Si vacancy near the SiO2/4H-SiC(1-100) interface, 5.6 Å inside the 4H-SiC as measured from interface 2, site with 4 bonds to C / HSE06 hybrid DFT (remark: one site in one model; this method missed its lab check) / isotropic hyperfine constant a_iso for C-13 on the atom carrying the most spin, charge state -1 49.2 MHz